Calculations on a surface Ru atom (bonded to O and 9 Ru, and to Cl of the adsorbate; 1.1 Å below the adsorbate-free surface's top heavy atom; one of 4 alike) beside reacted SiCl4 (split into Cl2Si (on O and Ru) and 2 × Cl (on Ru)) on Ru(0001) with one hcp-bound O atom per four top-layer Ru atoms (2×2 periodicity) (at a coverage of 0.99/nm²) with r2SCAN ΔSCF on r2SCAN+rVV10 geometries (remark: its lab check passed, but had no case like this; other products may be lower) yield a Ru 3d5/2 core-level binding energy (CLBE, Fermi-level reference, aligned to one measured peak) of 280.11 eV, a Ru 3d5/2 BE shift from the substrate signal of 0.12 eV, a Ru 3d5/2 initial-state shift vs. the substrate line of 0.20 eV and a core-hole screening contribution to the Ru 3d5/2 BE shift relative to the substrate signal of -0.08 eV.